DFT results

| Crystal | Symmetry | System | Theory | Remark | Diffusion activation energy at constant vacancy concentration [eV] |
|---|---|---|---|---|---|
| Ni2Al3 | P-3m1 | Co migration by the vacancy mechanism, on Ni's site, paired with a vacancy of Ni | r2SCAN meta-GGA | this method missed its lab check | 2.63 |
| TiSi2 | Cmcm | Pt migration by the vacancy mechanism, on Ti's site, paired with a vacancy of Ti, axes a < c < b | RPBE on r2SCAN geometries | the same calculation in r2SCAN missed its lab check | 3.41 |
| TaN | P-6m2 | Au migration by the vacancy mechanism, on N's site, paired with a vacancy of N | r2SCAN meta-GGA | this method missed its lab check; may not be converged with the cell's size | 3.23 |
| cubic AuAl₂ (gold dialuminide) | Fm3̄m, no. 225 | scandium diffusing by the vacancy mechanism, occupying the Al lattice site, associated with a missing Al atom | optB86b-vdW on r2SCAN geometries | the same calculation in r2SCAN missed its lab check | 0.81 |